First-principles data

According to r2SCAN meta-GGA, monoclinic Pd8GaGe2 (space group C2/m) (remark: metallic, and in good metals electrons carry most of the heat) has a bulk over shear modulus of 5.13, a longitudinal sound speed of 4.34 km/s, a transverse sound speed of 1.71 km/s, a mean sound speed of 1.93 km/s, a Debye temperature of 233 K and a minimum lattice thermal conductivity of 0.71 W/(m K).
According to r2SCAN meta-GGA, trigonal ZrTiInN (space group P-3m1) (remark: metallic, and in good metals electrons carry most of the heat) has a bulk over shear modulus of 1.52, a longitudinal sound speed of 6.20 km/s, a transverse sound speed of 3.67 km/s, a mean sound speed of 4.06 km/s, a Debye temperature of 481 K and a minimum lattice thermal conductivity of 1.2 W/(m K).